First-principles data

Crystal & Symmetry & Case & Functional & Remark & Result \\
\hline
ZB InP & - & C interstitial (Cᵢ), 1×10^20 uncharged defects per cm³, each with 2 unpaired electrons & HSE06 (partly with r²SCAN force constants) + T-matrix and Boltzmann transport & the same calculation in r2SCAN missed its lab check; leaves out scattering by the defect's spin or reorientation; rough, as an atom is too loosely held to be harmonic & average phonon-defect scattering rate at 0.5 THz due to force-constant changes only 0.089 ns⁻¹; average phonon-defect scattering rate at 1 THz due to force-constant changes only 2.4 ns⁻¹; average phonon-defect scattering rate at 1.5 THz due to force-constant changes only 62 ns⁻¹; average phonon-defect scattering rate at 2 THz due to force-constant changes only 46 ns⁻¹; average phonon-defect scattering rate at 3 THz due to force-constant changes only 45 ns⁻¹ \\
the aqueous cleavage of the Si-O bond of Si(OH)3-OAl(OH)2(H2O) (a cluster model of a silicate of Al) by H3PO4 & - & 3 further explicit waters, etchant at 1 mol/L, associative path & ωB97M-V/SMD//B3LYP-D4 & this method missed its lab check; the metal has fewer neighbors than in many solids, so may react far more easily than its film; the metal may hold too few waters; forms with a further bridge, which can be much lower, were left out & gas-phase electronic energy component of the Gibbs free energy of activation at 25 °C -130.0 kJ mol⁻¹; implicit solvation contribution to the free energy barrier at 25 °C 192.5 kJ mol⁻¹; contribution of the zero-point energy change to the free energy of activation at 25 °C -2.2 kJ mol⁻¹; thermal enthalpy component of the free energy barrier at 25 °C -1.9 kJ mol⁻¹; contribution of the entropy of activation to ΔG‡ at 25 °C (−TΔS‡) 3.6 kJ mol⁻¹ \\
missing O atom with N added, near the boundary of amorphous Al₂O₃ on amorphous InGa₃Zn₂O₈ & - & in the amorphous InGa₃Zn₂O₈, 0.8 Å away from interface 2 & TASK & one site in one model; shallow levels aren't counted; the passivant doesn't stay bonded at the defect; includes a wider rearrangement of the stack; a more oxidized form may be more stable & q(EF = E_VBM), a-InGa₃Zn₂O₈ 5 e \\
monoclinic Ga₂O₃ & - & Li-Ti pair (Li_Ga–Ti_Ga), charge +2, spin 3/2, on the Ga site with 4 O at a mean 1.84 Å and the Ga site with 6 O at a mean 2.00 Å, about Cs symmetry, nucleus: Li with 4 O at 1.84 to 1.93 Å, part of the defect, 1.93 Å from the atom with the most spin & DD-PBE0 on HSE06 geometries & the ground state is unsure & isotropic HFCC of ⁷Li -3.57 MHz; axial component b of the ⁷Li hyperfine tensor (A∥ = A_iso + 2b) -0.74 MHz; ⁷Li quadrupolar coupling constant CQ 0.08 MHz; integrated spin magnetization in the atom's Voronoi volume -0.007 electrons \\
gaseous CoCp(C2Me2)(CO) & - & name: (2-butyne)(carbonyl)(cyclopentadienyl)cobalt & r²SCAN-D4//ωB97X-D3(BJ) & not checked against measurements & anion VDE (rearranged anion structure) 1.60 eV \\
amorphous InGaZnO4 with 6.9 OH per nm² & - & C atom (in C6H16HfN2; bonded to 3 H and N; one of 2 alike) of the adsorbed product of the step O-H* + O-Hf(NEtMe)3* → (O)2Hf(NEtMe)2* + HNEtMe (earlier: Hf(NEtMe)4 binds at O-H and loses NEtMe as HNEtMe), coverage 0.86 per nm² & HSE06 ΔSCF on r²SCAN+rVV10 geometries & not checked against measurements; one small patch, and a learned potential made the glass; the surface is metastable, as it has a lower form; the product may have lower forms & C 1s core-level shift (CLS) vs. C bonded to 3 H and N in gas-phase TEMAH, averaged over 4 such atoms 0.08 eV \\
AlAs₄In₃ & No. 215 & Ag-for-Al substitution (Ag_Al), ordered phase of the alloy & DD-RSH-CAM & spin-orbit coupling matters here, and is left out; less sure for a partly filled d or f shell & (−1/−2) defect level above the top of the valence band 0.52 eV; (−1/−2) defect level below the bottom of the conduction band 0.63 eV \\
HfSiO₄ in non-crystalline form & - & reaction Si-O + H2S → Si-SH + H-O of one molecule with one Si-O bond, reaction at Si in 4-fold O coordination, cleaving a representative 1.65 Å bond to O that is linked to 1 Si and 2 Hf at 95° and 127° to the cleaved bond & PBE0-D3(BJ) on r²SCAN+rVV10 geometries & a learned potential made the glass & theoretical supercell bandgap at the Γ point prior to insertion of the molecule 6.71 eV \\
a free-standing (-101) film of 8 cation layers cut from monoclinic (P21/c) ZrO2 & - & with 3 NH3 taken up on each face per 35 Å² cell & r²SCAN+rVV10 & not checked against measurements & mean bond distance from surface NH₂ to its 2 neighbouring cations 2.33 Å; average Bader charge of surface NH₂ bonded to 2 cations -0.64 e; average metal–NH₃ bond length of surface μ_1-NH₃ 2.46 Å; mean Bader charge qB of surface NH₃ ligands bound to 1 metal centre 0.04 e; mean d(M–O_3c) at the surface 2.11 Å; avg. Bader charge of surface O (CN = 3) -1.32 e \\
In-Ga-Zn oxide (amorphous, 1:3:2 metal atomic ratio) & - & O atom (of those within 4 Å) whose 1s level changes most at an O vacancy (charge 0) & LAK ΔSCF on r²SCAN geometries & not checked against measurements; a learned potential made the glass; some sites include a lasting rearrangement of the glass & O 1s ⟨ΔEb⟩ over 32 sites (zero at the mean O binding energy of the film without defects) 0.08 eV; O 1s BE shift vs. the defect-free film's O mean (lowest of 32 sites) -0.86 eV; XPS binding-energy shift of O 1s from the oxygen average in the defect-free film (highest value among 32 sites) 0.91 eV; O 1s binding energy shift scatter (1σ, 32 sites) 0.43 eV; O 1s core-level binding energy shift relative to the O average in the defect-free film, averaged over the 10 sites bonded to 2 Ga and 1 Zn 0.00 eV; O 1s core-level binding energy shift relative to the O average in the defect-free film, averaged over the 5 sites bonded to 1 Ga and 3 Zn -0.24 eV \\
wurtzite AlN & No. 186 & Be-Sc pair (Be_Al–Sc_Al), charge -1, atom: N with 1 Be at 1.78 Å, 2 Al at 1.84 Å and 1 Sc at 2.01 Å, 1.8 Å from the defect & r²SCAN & - & N Bader charge q (ground state) -2.23 e; change in N Bader charge relative to the perfect crystal 0.17 e \\
reactant complex (RC) of the protolysis Rh(CH₃O)Cl₂(g) + CH₃OH(g) → Rh(CH₃O)₂Cl(g) + HCl(g) & - & in the singlet electronic state & ωB97X-D3(BJ) & - & molar entropy at 298 K and 1 bar referenced to the isolated reactants -166.9 J/(mol K); overall charge on the first reactant's atoms by Hirshfeld (stockholder) partitioning -0.17 e \\